Computed values

According to DFT (PBEsol), tetragonal (P42/nmc) Hf0.5Zr0.5O2 with Lu on 6.25% of the cation sites and compensating vacancies on 1.56% of the O sites (clamped to the polar phase's (111) plane at 0% biaxial strain, in its own lowest orientation, one quasi-random Hf15Zr15Lu2O63 cell) (remark: the same calculation in r2SCAN+rVV10 missed its lab check) has an energy relative to the polar Pca21 film of 25.2 meV per formula unit.
According to DFT (r2SCAN), the antipolar Pbca phase of ZrO2 with Be substituted on 3.12% of the cation sites and 1.56% of the O sites vacant for charge compensation (epitaxially strained to the (111) plane of the polar phase at -2% biaxial strain, in its own lowest-energy orientation, single Zr31BeO63 SQS) (remark: not checked against measurements) has an energy relative to the polar Pca21 film of -23.1 meV per formula unit.
According to DFT (PBEsol), HfO2:Lu (Pca2₁, 6.25% cation-site substitution, 1.56% of O sites vacant for charge balance) (epitaxially strained to the (111) plane of the polar phase at -2% biaxial strain, in its own lowest-energy orientation, single Hf30Lu2O63 SQS) (remark: not checked against measurements) has an energy relative to the polar Pca21 film of -0.8 meV per formula unit.
At the DFT (LDA) level, monoclinic (P21/c) Hf0.5Zr0.5O2 with Sr on 3.12% of the cation sites and compensating vacancies on 1.56% of the O sites (clamped to the polar phase's (001) plane at -3% biaxial strain, in its own lowest orientation, one quasi-random Zr16Hf15SrO63 cell) (remark: not checked against measurements) shows an energy relative to the polar Pca21 film of -16.6 meV per formula unit.
At the DFT (LDA) level, O-deficient monoclinic ZrO2 (P21/c) with 1.56% of O sites vacant and uncompensated (constrained to polar-phase (111) (ε_biaxial = +2%), own most stable orientation, Zr32O63 per cell) (remark: not checked against measurements) shows an energy relative to the polar Pca21 film of -13.9 meV per formula unit.
At the HSE06 on r2SCAN+rVV10 geometries level, charge-compensated Er-doped tetragonal Hf0.5Zr0.5O2 (P42/nmc) with Er on 6.25% of cation sites and vacancies on 1.56% of O sites (epitaxially strained to the (111) plane of the polar phase at +2% biaxial strain, in its own lowest-energy orientation, single Hf15Zr15Er2O63 SQS) (remark: the same calculation in r2SCAN+rVV10 missed its lab check; the tetragonal cell is distorted, and is tetragonal only on average) shows an energy relative to the polar Pca21 film of 11.5 meV per formula unit.
According to DFT (r2SCAN), O-deficient antipolar orthorhombic (Pbca) HfO2 with 1.56% of the O sites vacant, uncompensated (constrained to polar-phase (001) (ε_biaxial = 0%), own most stable orientation, Hf32O63 per cell) (remark: not checked against measurements) has an energy relative to the polar Pca21 film of -15.4 meV per formula unit.
At the r2SCAN+rVV10 level, antipolar orthorhombic (Pbca) ZrO2 with N on 3.12% of the anion sites and compensating vacancies on 1.56% of the O sites (clamped to the polar phase's (111) plane at +2% biaxial strain, in its own lowest orientation, Zr32O61N2 cell) (remark: not checked against measurements) shows an energy relative to the polar Pca21 film of -3.0 meV per formula unit.
According to DFT (PBEsol), cerium-doped Hf0.5Zr0.5O2, monoclinic P21/c polymorph, 12.5% cation-site doping (epitaxially strained to the (001) plane of the polar phase at +2% biaxial strain, in its own lowest-energy orientation, single Hf14Zr14Ce4O64 SQS) (remark: not checked against measurements) has an energy relative to the polar Pca21 film of -61.7 meV per formula unit.
According to DFT (r2SCAN), tetragonal (P42/nmc) Hf0.5Zr0.5O2 with Sr on 6.25% of the cation sites and compensating vacancies on 3.12% of the O sites (clamped to the polar phase's (111) plane at +2% biaxial strain, in its own lowest orientation, one quasi-random Hf15Zr15Sr2O62 cell) (remark: the same calculation in r2SCAN+rVV10 missed its lab check; the tetragonal cell is distorted, and is tetragonal only on average) has an energy relative to the polar Pca21 film of -12.1 meV per formula unit.
At the DFT (r2SCAN) level, monoclinic (P21/c) HfO2 with Ti on 12.5% of the cation sites (clamped to the polar phase's (001) plane at 0% biaxial strain, in its own lowest orientation, one quasi-random Hf28Ti4O64 cell) (remark: not checked against measurements) shows an energy relative to the polar Pca21 film of -55.6 meV per formula unit.
According to HSE06 on r2SCAN+rVV10 geometries, antipolar orthorhombic (Pbca) HfO2 with Y on 6.25% of the cation sites and Nb on 6.25% of the cation sites (clamped to the polar phase's (001) plane at +2% biaxial strain, in its own lowest orientation, one quasi-random Hf28Y2Nb2O64 cell) (remark: not checked against measurements) has an energy relative to the polar Pca21 film of -9.7 meV per formula unit.
According to HSE06 on r2SCAN+rVV10 geometries, the antipolar Pbca phase of ZrO2 with Y substituted on 12.5% of the cation sites and 3.12% of the O sites vacant for charge compensation (epitaxially strained to the (001) plane of the polar phase at 0% biaxial strain, in its own lowest-energy orientation, single Zr28Y4O62 SQS) (remark: not checked against measurements; a more distorted form of the stress-free polar phase is lower) has an energy relative to the polar Pca21 film of -12.8 meV per formula unit.
According to DFT (PBEsol), polar orthorhombic (Pca21) ZrO2 with In on 6.25% of the cation sites and compensating vacancies on 1.56% of the O sites (clamped to the polar phase's (001) plane at +2% biaxial strain, in its own lowest orientation, one quasi-random Zr30In2O63 cell) (remark: not checked against measurements) has an energy relative to the polar Pca21 film of -12.0 meV per formula unit.